Computed values

formula	symmetry	functional	result
Al$_{4}$Pd$_{3}$Ir	R3, no. 146	DFT (r2SCAN)	interband ε2 (3 eV) 12; interband ε2 (5 eV) 7.6
La3RhIn2Al3	P-62m	DFT (r2SCAN)	interband ε2 (3 eV) 14; interband ε2 (5 eV) 8.6
B4 Mg1 Mo1	Immm	DFT (r2SCAN)	interband ε2 (3 eV) 8.3; interband ε2 (5 eV) 11
Zn$_{2}$Cu$_{2}$Pd$_{7}$	C2/m, no. 12	DFT (r2SCAN)	interband ε2 (3 eV) 12; interband ε2 (5 eV) 5.1
YPt2Ge2	C2/m	DFT (r2SCAN)	interband ε2 (0.5 eV) 25; interband ε2 (0.75 eV) 23; interband ε2 (1 eV) 26; interband ε2 (1.25 eV) 21; interband ε2 (1.5 eV) 17; interband ε2 (2 eV) 15
In$_{5}$Pd$_{2}$Ba	Immm, no. 71	DFT (r2SCAN)	interband ε2 (3 eV) 8.7; interband ε2 (5 eV) 4.8
Rh$_{2}$SrSi	P6$_{3}$/mmc, no. 194	DFT (r2SCAN)	interband ε2 (3 eV) 8.4; interband ε2 (5 eV) 5.3
Bi$_{2}$In$_{9}$Ba$_{3}$	Immm, no. 71	DFT (r2SCAN)	interband ε2 (3 eV) 14; interband ε2 (5 eV) 4.2
TiZr$_{2}$C$_{2}$	C2/m, no. 12	DFT (r2SCAN)	interband ε2 (3 eV) 12; interband ε2 (5 eV) 10
CuPt$_{3}$Ba$_{2}$Ge$_{4}$	P-4m2, no. 115	DFT (r2SCAN)	interband ε2 (3 eV) 6.7; interband ε2 (5 eV) 7.2
InAu$_{8}$Ca$_{3}$	R3m, no. 160	DFT (r2SCAN)	interband ε2 (3 eV) 8.0; interband ε2 (5 eV) 5.0
AuPt$_{2}$B$_{2}$	I4/mmm, no. 139	DFT (r2SCAN)	interband ε2 (0.5 eV) 5.0; interband ε2 (0.75 eV) 1.6; interband ε2 (1 eV) 1.5; interband ε2 (1.25 eV) 3.7; interband ε2 (1.5 eV) 8.4; interband ε2 (2 eV) 12
CaIrPtGe2	I-4m2	DFT (r2SCAN)	interband ε2 (3 eV) 11; interband ε2 (5 eV) 6.9
InYLa$_{2}$O	P4/mmm, no. 123	r2SCAN+rVV10	interband ε2 (0.5 eV) 18; interband ε2 (0.75 eV) 28; interband ε2 (1 eV) 23; interband ε2 (1.25 eV) 25; interband ε2 (1.5 eV) 33; interband ε2 (2 eV) 17
GaPtNi	P6$_{3}$/mmc, no. 194	DFT (r2SCAN)	interband ε2 (3 eV) 9.0; interband ε2 (5 eV) 7.5
AlYSi	Cmcm, no. 63	DFT (r2SCAN)	interband ε2 (3 eV) 18; interband ε2 (5 eV) 9.3